DFT-PBE run on GeTiO4 [Cmmm], V substituting for Ti, 1 in 4 finished: total spin moment per cell = 1 μB, max. atomic spin moment ms = 0.688 μB
DFT-PBE run on ScInAlN3 [P3m1], neutral N vacancy (next to 3 In and 3 Sc), 24-atom cell finished: total spin moment per cell = 0.981 μB, max. atomic spin moment ms = 0.119 μB
SCAN run on Na2AgCuO4 [P-1, no. 2], N replacing O (site 2 of 2), 1 in 12 finished: total spin moment per cell = 1 μB, max. atomic spin moment ms = 0.657 μB
PBE+D3(BJ) run on Mo2SSe3 [P3m1, no. 156], neutral S-on-Mo antisite (next to 3 S and 3 Se), 24-atom cell (remark: doubtful: the moment doesn't fit the electron count, so bands are partly filled on this k-mesh) finished: total spin moment per cell = 0.687 μB, max. atomic spin moment ms = 0.089 μB
r2SCAN+D3(BJ) run on aluminum oxychloride (AlOCl) [Pmmn, no. 59], N replacing O, 1 in 8 finished: total spin moment per cell = 0.998 μB, max. atomic spin moment ms = 0.513 μB
PBE+D3(BJ) run on willemite-II silicon nitride, neutral vacant N site, 28-atom cell finished: total spin moment per cell = 1 μB, max. atomic spin moment ms = 0.206 μB
DFT-r2SCAN run on Ga2Al4PAs5 [P3m1], neutral Ga-on-As antisite (site 4 of 5), 36-atom cell (remark: doubtful) finished: total spin moment per cell = 0.139 μB, max. atomic spin moment ms = 0.017 μB
DFT-PBEsol run on Ge3Si [P3m1, no. 156], neutral vacant Ge site (site 8 of 9), 48-atom cell (remark: doubtful) finished: total spin moment per cell = 0.222 μB, max. atomic spin moment ms = 0.045 μB